- rutile SnO2 [P42/mnm], -1% biaxial strain in the (110) plane: rigid-ion Morse (force field) (remark: without LO-TO splitting) top optical phonon 877 cm⁻¹ [experiment: unstrained SnO2 (rutile, P42/mnm): highest zone-centre phonon = 782 cm⁻¹ (single crystal, B2g)]